Simulation summary

1. hydroxylated α-Al2O3(0001), with 15.3 bridging OH per nm², reaction O-Si(SiCl3)Cl2* + H2O → O-Si(SiCl3)Cl(OH)* + HCl (co-reactant's ligand exchange; following O-H* + Si2Cl6 → O-Si(SiCl3)Cl2* + HCl; the grafted Si is bonded to one O and two OH of the surface; SiCl3 = trichlorosilyl), 1.37 nm² cell: RPBE//r²SCAN+rVV10 (remark: r2SCAN+rVV10 missed its lab check on barriers; the saddle may be that of another motion) barrier height ΔE‡ referenced to the adsorbed reactant state 0.38 eV, TS energy relative to isolated reactants -0.02 eV, E_b,rev from an intermediate state 0.32 eV, overall activation energy (maximum energy increase from any state to any later state, including desorption) 0.38 eV